Calculated properties

According to r2SCAN+rVV10, rutile TiO2 with 1 Zn for Ti and 1 interstitial Zn in 16 formula units (lowest arrangement found, stress-free, space group Cm, the ideal rutile cell's axes a ≤ b) (remark: this method missed its lab check; the rutile cell can't hold a distortion that may lower it; undoped rutile TiO2 comes out much too soft) has a soft-mode frequency along a of 132 cm-1, a soft-mode frequency along b of 72 cm-1, a soft-mode frequency along c of 88 cm-1, a soft-mode share of the ionic permittivity along a of 0.12, a soft-mode share of the ionic permittivity along b of 0.14 and a soft-mode share of the ionic permittivity along c of 0.14.
At the DFT (LDA) level, a cell of 16 CaO formula units in the NaCl structure with 1 Be substituting for Ca (R3m, stress-free, axes apc ≤ bpc ≤ cpc) (remark: the same calculation in r2SCAN+rVV10 missed its lab check) shows a soft-mode frequency along a of 277 cm-1, a soft-mode frequency along b of 277 cm-1, a soft-mode frequency along c of 277 cm-1, a soft-mode share of the ionic permittivity along a of 0.18, a soft-mode share of the ionic permittivity along b of 0.18 and a soft-mode share of the ionic permittivity along c of 0.18.
At the DFT (LDA) level, Ca-alloyed RP Sr5Ti4O13 (1 Sr → Ca per 2 f.u.) (relaxed to zero stress, space group P1, axes of the undistorted Ruddlesden-Popper cell, a ≤ b) (remark: the same calculation in r2SCAN+rVV10 missed its lab check; the cell is polar, so this may be a frozen ferroelectric's response) shows a soft-mode frequency along a of 73 cm-1, a soft-mode frequency along b of 107 cm-1, a soft-mode frequency along c of 238 cm-1, a soft-mode share of the ionic permittivity along a of 0.11, a soft-mode share of the ionic permittivity along b of 0.22 and a soft-mode share of the ionic permittivity along c of 0.11.
At the DFT (PBEsol) level, a cell of 16 CaO formula units in the NaCl structure with 8 Sr substituting for Ca (single SQS, zero stress, space group P1, pseudocubic axes with a ≤ b ≤ c) (remark: the same calculation in r2SCAN+rVV10 missed its lab check) shows a soft-mode frequency along a of 149 cm-1, a soft-mode frequency along b of 159 cm-1, a soft-mode frequency along c of 162 cm-1, a soft-mode share of the ionic permittivity along a of 0.20, a soft-mode share of the ionic permittivity along b of 0.15 and a soft-mode share of the ionic permittivity along c of 0.15.
At the DFT (LDA) level, perovskite SrZrO3 with 1 Bi_Sr and 1 Na_Sr substitutions in 8 formula units (Pm-symmetry configuration, lowest in energy of those found, stress σ = 0, pseudocubic directions with c ≥ b ≥ a) (remark: the same calculation in r2SCAN+rVV10 missed its lab check; functionals give different space groups; the cell is polar, so this may be a frozen ferroelectric's response) shows a soft-mode frequency along a of 57 cm-1, a soft-mode frequency along b of 34 cm-1, a soft-mode frequency along c of 50 cm-1, a soft-mode share of the ionic permittivity along a of 0.16, a soft-mode share of the ionic permittivity along b of 0.47 and a soft-mode share of the ionic permittivity along c of 0.31.
According to r2SCAN+rVV10, perovskite GdScO3 ((110) film at 0% biaxial strain, space group P-1, pseudocubic axes a ≤ b) (remark: this method missed its lab check; r2SCAN+rVV10 missed a lab check of how strain shifts anatase's soft mode) has a soft-mode frequency along a of 167 cm-1, a soft-mode frequency along b of 122 cm-1, a soft-mode frequency along c of 167 cm-1, a soft-mode share of the ionic permittivity along a of 0.27, a soft-mode share of the ionic permittivity along b of 0.62 and a soft-mode share of the ionic permittivity along c of 0.26.
According to DFT (LDA), the 16-formula-unit anatase TiO2 cell containing 1 substitutional In_Ti and 1 interstitial H_i (lowest-energy configuration found, zero stress, space group Pm, axes of the ideal anatase cell with a ≤ b) (remark: the same calculation in r2SCAN+rVV10 missed its lab check; the cell is polar, so this may be a frozen ferroelectric's response) has a soft-mode frequency along a of 56 cm-1, a soft-mode frequency along b of 238 cm-1, a soft-mode frequency along c of 314 cm-1, a soft-mode share of the ionic permittivity along a of 0.17, a soft-mode share of the ionic permittivity along b of 0.58 and a soft-mode share of the ionic permittivity along c of 0.16.
At the r2SCAN+rVV10 level, perovskite BaZrO3 with 1 N_O and 1 F_O substitutions in 8 formula units (lowest-total-energy arrangement found, relaxed lattice and positions, Pmm2, c ≥ b ≥ a in pseudocubic axes) (remark: this method missed its lab check; its symmetry isn't settled) shows a soft-mode frequency along a of 116 cm-1, a soft-mode frequency along b of 118 cm-1, a soft-mode frequency along c of 106 cm-1, a soft-mode share of the ionic permittivity along a of 0.45, a soft-mode share of the ionic permittivity along b of 0.42 and a soft-mode share of the ionic permittivity along c of 0.48.